DFT results

HfO2/SiO2 on Si(110), Si dangling bond (backed by three Si, a centre of the Pb family) near the interface, 0.9 Å into the Si from interface 1, the upper (110) face of Si against SiO2 | DFT-HSE06 (remark: one site in one model) | integrated spin density in charge state +1: 0.00 μB | minimum bond length at the Si atom (Si–O bond), charge state +1: 1.963 Å | intrinsic atomic orbital (IAO) partial charge of Si in charge state +1: 0.32 e
near-interface Si2O≡Si• center with added H in HfO₂/Si(001), interface 1 (HfO₂ on the upper Si(001) face), 0.5 Å into the Si | DFT-HSE06 (remark: one site in one model) | integrated spin density in charge state 0: 0.00 μB
I on S's site in free-standing monolayer 2H-WS2 | DFT-HSE06 (remark: the spin is unsure; such sites, shapes and spins missed their lab check) | overall spin moment when the charge is -1: 2 μB
V_O near the m-HfO₂(001)/a-SiO₂ interface, 1.7 Å into monoclinic HfO₂ from interface 2, site bonded to 3 Hf | DFT-HSE06 (remark: one site in one model) | integrated spin density in charge state +2: 0.00 μB | smallest Hf-Hf interatomic distance across the vacant site (charge state +2): 3.81 Å